DFT results

Calculations on Co on Hf's site in monoclinic HfO2 (P21/c) (net spin 3 μB at charge +2 and 2 μB at charge +1, in a metastable form at charge +1) with HISS (remark: the same atoms are lower as another defect; the spin is unsure; a lower electronic state was found; such values missed their lab check) yield a spectral width of the emission at T = 0 K (e⁻ capture, initial q = +2) of 0.48 eV.
With DFT-r2SCAN, we obtain for a substitutional Mo impurity at the Al site (Mo(Al)) in alpha-Al2O3 (R-3c, rhombohedral) (charge state +3) (remark: such values missed their lab check) an O 1s binding-energy shift from the defect-free crystal in the initial-state approximation (average of 3 atoms 1.8 Å from the defect center) of 3.36 eV, an O 1s binding-energy shift from the defect-free crystal in the initial-state approximation (average of 3 atoms 2.0 Å from the defect center) of 2.43 eV and an O 1s binding-energy shift from the defect-free crystal in the initial-state approximation (average of 3 atoms 3.2 Å from the defect center) of 1.27 eV.
Calculations on NH3 adsorbed on Ru(0001) precovered with 0.6 cymene per nm² (1.59 nm² cell, cymene: p-cymene) with rev-vdW-DF2 (remark: this method missed its lab check on clean surfaces; the clean surface's cell may differ in width) yield a change in E_ads with respect to the pristine surface (positive = less strongly bound) of 0.16 eV.
With ωB97M-V//ωB97X-D3(BJ), we obtain for the gas-phase dissociation MoCl2(OEt)⁻ → MoCl(OEt) + Cl⁻ (remark: not checked against measurements) an energy of dissociation at 0 K of 2.37 eV.
With HSE06 on r2SCAN geometries, we obtain for slip by 1/3[2-1-10] on (0001) in GaP (P63mc) (in the shuffle set) (remark: not checked against measurements) an unstable stacking fault energy γ_usf with in-plane relaxation also allowed of 1488 mJ/m².
Calculations on orthorhombic Rh2CaB2 (Fddd, orthorhombic) (structure optimized with r2SCAN, axes chosen so that c > b > a) with DFT-r2SCAN yield a specific Sharvin conductance, (001) plane of 0.124 ×10¹⁵ S/m², a specific Sharvin conductance, (100) plane of 0.196 ×10¹⁵ S/m², a specific Sharvin conductance, (010) plane of 0.206 ×10¹⁵ S/m², a specific Sharvin conductance, (110) plane of 0.202 ×10¹⁵ S/m², a specific Sharvin conductance, (101) plane of 0.197 ×10¹⁵ S/m² and a specific Sharvin conductance, (011) plane of 0.186 ×10¹⁵ S/m².
With DFT-HSE06, we obtain for rhombohedral Co3ZrB2 (R-3m, rhombohedral) (r2SCAN-relaxed structure) a (ρ₀λ)_a, constant mean free path of 32.6 ×10⁻¹⁶ Ω m², a product of bulk resistivity and electron mean free path for current along c, with constant mean free path of 9.06 ×10⁻¹⁶ Ω m² and a constant-mean-free-path ρλ (harmonic mean over the three principal axes) of 17.5 ×10⁻¹⁶ Ω m².
Calculations on an In atom (bonded to 5 O; 3.91 Å from the defect) at interstitial H (charge -1; as H on metal; nearest metals Zn at 1.6 Å, Zn at 1.7 Å, Ga at 3.7 Å, In at 3.8 Å and Zn at 3.9 Å) in low-density non-crystalline InGaZnO4 (mass density 4.75 g/cm³) with LAK on r2SCAN geometries (remark: such values missed their lab check, which had only other elements; a learned potential made the glass; usually not the lowest form at this charge; includes a lasting rearrangement of the glass) yield a ¹¹⁵In quadrupolar coupling constant C_Q of 55 MHz.
With ωB97M-V/C-PCM//B3LYP-D4, we obtain for Ge–O bond cleavage in Ge(OH)F2-OGe(OH)3 (a cluster model of GeO2) by OH⁻ in aqueous solution (with 3 extra explicit water molecules and 1 M etchant, via an associative route) (remark: this method missed its lab check) a free energy of TS5 (2 H transfers) relative to isolated reactants at 25 °C of -63.3 kJ mol⁻¹, a G(fifth intermediate, adduct) − G(separated reactants) at 25 °C of -83.1 kJ mol⁻¹, a G_rel of the 6th TS (Ge–O bond scission, T = 25 °C, zero at separated reactants) of -82.9 kJ mol⁻¹ and a product-complex free energy at 25 °C, referenced to the free reactants of -108.2 kJ mol⁻¹.
With DFT-PBEsol, we obtain for rock-salt YS (r2SCAN-relaxed structure) a ρ₀ × λ, isotropic constant electron mean free path of 9.99 ×10⁻¹⁶ Ω m².
Calculations on the reaction MoCl5 → MoCl5* (between the inhibitors) at a full inhibitor layer of methanethiol (bound by MeSH → CH3S* + ½ H2; 6.2 per nm²) on bare TiN(100) (1.78 nm² cell) with rev-vdW-DF2//r2SCAN+rVV10 (remark: not checked against measurements; the top may be a constrained point on the way into the layer) yield an apparent activation energy relative to the separated reactants of -0.79 eV.
Calculations on interstitial H in Ni2Al3 (P-3m1) (under 1 bar of H2, if no compound forms) with RPBE on rescaled r2SCAN geometries (remark: not checked against measurements) yield a log10 of the hydrogen solubility (atoms per host atom) at 100 °C of -10.4, a log10 of the hydrogen solubility (atoms per host atom) at 400 °C of -7.2 and a log10 of the hydrogen solubility (atoms per host atom) at 800 °C of -5.7.
With r2SCAN+rVV10, we obtain for anatase-type TiO2 doped with 1 Ti-site Ca and 2 O-site F per 8 formula units (lowest-energy configuration in the search, zero-stress geometry, symmetry P-42m) (remark: not checked against measurements) an average distance from Ti to its bonded neighbors of 1.920 Å, a shortest Ti bond length of 1.826 Å, an effective coordination number of Ti of 5.6, a largest deviation of Ti from its ideal lattice site of 0.23 Å, an average distance from Ca to its bonded neighbors of 2.364 Å and a shortest Ca bond length of 2.363 Å.
Calculations on the gas-phase reaction Ir(thd)3 → Ir(thd)2 + thd (thd: 2,2,6,6-tetramethyl-3,5-heptanedionato) with ωB97M(2)//PBE0-D3(BJ) (remark: not checked against measurements) yield a reaction enthalpy for bond cleavage at 298 K of 357.1 kJ mol⁻¹.
Calculations on tetragonal MoSi2 (I4/mmm, tetragonal) (C11b crystal, shear plane (001), shear direction [100], cell otherwise free to relax) with DFT-r2SCAN yield a separation of the neighboring silicon atoms pulled apart most when sheared to 0% strain of 2.628 Å, a separation of the neighboring silicon atoms pulled apart most when sheared to 1.4% strain of 2.642 Å, a separation of the neighboring silicon atoms pulled apart most when sheared to 3.5% strain of 2.665 Å, a separation of the neighboring silicon atoms pulled apart most when sheared to 7% strain of 2.705 Å, a separation of the neighboring silicon atoms pulled apart most when sheared to 10.5% strain of 2.749 Å and a separation of the neighboring silicon atoms pulled apart most when sheared to 14% strain of 2.795 Å.
Calculations on solid Ce(C5HMe4)3 (C5HMe4 has SMILES Cc1c(C)c(C)[cH-]c1C) (molecular solid, R-3, 2 f.u. per primitive cell) with rev-vdW-DF2 (remark: this method missed its lab check on differences between like compounds; this functional's sublimation energies depend on the pseudopotentials) yield a sublimation energy at 0 K without ZPE of 154.3 kJ mol⁻¹, a solid-to-gas enthalpy change at 298 K of 150.2 kJ mol⁻¹, a ΔE (crystal → unrelaxed gas-phase molecules) of 158.0 kJ mol⁻¹ and a ΔE_relax (isolated molecule, crystal geometry → optimized geometry) of -3.7 kJ mol⁻¹.
Calculations on HCN adsorbed on Mo/N-terminated β-Mo2N(001) with rev-vdW-DF2 yield a closest C(ads)–Mo(surf) contact of 2.11 Å, a closest N(ads)–Mo(surf) contact of 2.05 Å, an adsorbate C–H bond length of 1.13 Å and an adsorbate C–N bond length of 1.36 Å.
Calculations on polar orthorhombic (Pca21) ZrO2 with La on 12.5% of the cation sites and compensating vacancies on 3.12% of the O sites ((001) film at 0% biaxial strain, one quasi-random Zr28La4O62 cell) with r2SCAN+rVV10 (remark: the polar phase is strongly distorted) yield a mean q_B(La) of 2.15 e, a mean q_B(Zr) of 2.68 e and a mean q_B(O) of -1.35 e.
With CCSD(T)//ωB97X-D3(BJ), we obtain for the NiH + Br⁻ channel of DEA to gaseous NiHBr (remark: not checked against measurements) a thermochemical reaction threshold ΔE(0 K) of -0.46 eV.
With DFT-r2SCAN, we obtain for an O atom (bonded to 1 In, 1 Ga and 1 Zn; 3.54 Å from the defect) at interstitial H (charge +1; as a hydroxyl; nearest metals Zn at 2.4 Å, Ga at 2.5 Å, In at 2.6 Å, In at 2.7 Å and In at 2.7 Å) in amorphous 2:1:1 indium-gallium-zinc oxide (remark: such values missed their lab check; a learned potential made the glass) a NQCC C_Q for ¹⁷O of 6.41 MHz and a quadrupole asymmetry parameter η of 0.27.
With a collision-limit estimate on ωB97M-V//PBE0-D3(BJ), we obtain for the gas-phase reaction AlHEt2 → AlEt2 + H (remark: not checked against measurements) a maximum possible log10 k∞ at 200 °C, k∞ in s⁻¹ of -23.6, a maximum possible log10 k∞ at 300 °C, k∞ in s⁻¹ of -16.7 and a maximum possible log10 k∞ at 400 °C, k∞ in s⁻¹ of -11.8.
With DFT-r2SCAN, we obtain for a Ga atom (bonded to 5 O; 2.49 Å from the defect) at interstitial H (charge +1; as a hydroxyl; nearest metals Ga at 2.4 Å, Ga at 2.5 Å, Ga at 2.6 Å, Ga at 2.7 Å and Ga at 3.2 Å) in am-Ga2O3 (remark: not checked against measurements; a learned potential made the glass; without the cell's charged background, about 0.2 eV higher per unit of positive charge; with the core hole its sign may differ) a Ga 1s binding energy shift in the initial-state approximation, relative to the Ga mean in the pristine film of 0.12 eV and an initial-state Ga 1s core-level shift (CLS) from the same atom's binding energy in the pristine structure of 0.18 eV.
Calculations on a C atom (in C2H5; bonded to 2 H and C, and to Si of the surface) of reacted AlEt3 (split into C4H10Al (on Si) and C2H5 (on Si)) on pristine p(2×2)-reconstructed Si(100) with buckled dimers (θ = 0.85 nm⁻²) with PBEsol ΔSCF on r2SCAN+rVV10 geometries (remark: not checked against measurements; other products may be lower) yield a core-level shift (CLS) of C 1s relative to carbon bonded to 2 H, one C and one Al in the free AlEt3 molecule of -0.49 eV.
Calculations on the reaction O-H* + SiH2I2 → O-SiH2I* + HI on amorphous SiO2 with 4.1 OH per nm² (1.45 nm² cell, gas at 10 Pa) with transition-state theory on HSE06-D3(BJ)//r2SCAN+rVV10 (remark: not checked against measurements; one patch of a glass that a learned potential made; the slab has a lower form) yield a log10(k_des/s⁻¹) of the gaseous product at 250 °C of 13.0.
Calculations on COOH* → CO* + OH* on TiSi2(021) (C49, Si-term., a < c < b) with r2SCAN+rVV10//rev-vdW-DF2 (remark: the same calculation in rev-vdW-DF2 missed its lab check) yield an E_a from the adsorbed reactant of 0.95 eV.
Calculations on a near-interface Ge vacancy in a pseudomorphic Si0.75Ge0.25/Si(001) heterostructure (2.1 Å into the Si0.75Ge0.25 from interface 1, at a site bonded to 4 Si, Fermi level at the VBM of Si0.75Ge0.25, against Ge) with HISS (remark: one site in one model; not checked against measurements) yield a formation energy of the -2 charge state of 6.21 eV.
With PBE0-D3(BJ), we obtain for the gas-phase reaction SiClF3 → SiF3 + Cl an enthalpy change for the reaction at 298 K of 478.7 kJ mol⁻¹ and a ΔS at 298 K and 1 bar of 141 J/(mol K).
With scalar-relativistic CCSD(T), we obtain for the sulfur–tellurium neutral-atom pair in isolation (most stable electronic state found, E = 0 for the dissociated atoms) (remark: not checked against measurements) a two-body interaction energy at 0.45 Å separation of 2037.7 eV, a two-body interaction energy at 0.5 Å separation of 1524.5 eV, a two-body interaction energy at 0.6 Å separation of 909.0 eV, a two-body interaction energy at 0.7 Å separation of 545.2 eV, a two-body interaction energy at 0.8 Å separation of 335.6 eV and a two-body interaction energy at 0.9 Å separation of 216.0 eV.
With ωB97M-V//ωB97X-D3(BJ), we obtain for the gas-phase dissociation Hf(SiMe3)(OMe)3⁻ → Hf(OMe)3 + SiMe3⁻ (remark: not checked against measurements; the ion is at best metastable; a dipole-bound anion wouldn't show in this basis) an energy of dissociation at 0 K of 1.57 eV.
With PBEsol on r2SCAN+rVV10 geometries, we obtain for rutile TiO2 with 1 Hf for Ti in 8 formula units ((101) film clamped to the lattice of RuO2, space group P-1, the ideal rutile cell's axes) (remark: not checked against measurements; for one orientation of the dopants) an average Born effective charge of O along the a axis of -3.18 e, an average O Born charge Z* parallel to b of -3.02 e and a ⟨Z*_cc⟩ of O of -3.66 e.
Calculations on the gas-phase dissociative ionization e⁻ + Zr(OiPr)2 → Zr(OiPr) + OiPr⁺ (rearranged) + 2 e⁻ with PBE0-D3(BJ)//ωB97X-D3(BJ) (remark: not checked against measurements; a ground state's spin is unsure) yield a thermochemical reaction threshold ΔE(0 K) of 10.62 eV.
With r2SCAN+rVV10, we obtain for the reaction Si-CH3 + H2O → Si-OH + CH4 of one molecule with one Si-CH3 bond in OSG network (SiCOH) of composition Si22C22O33H66 with as many CH3 groups as silicon atoms (for one representative 1.84 Å Si–C bond, attacked Si coordinated by 3 O and 1 C, leaving C by 3 H and 1 Si, at 109°, 112° and 112° to the breaking bond) (remark: the glass is a bond-switching model) a zero-point correction ΔE_ZPE for the intact molecule adjacent to the bond before reaction (vs. isolated molecule and pristine glass) of 0.11 eV, a ZPE(TS) − ZPE(free gas) − ZPE(empty glass) of -0.02 eV and a ZPE correction to the reaction energy (relative to the free gas and the empty glass, by-product removed to the gas phase) of 0.03 eV.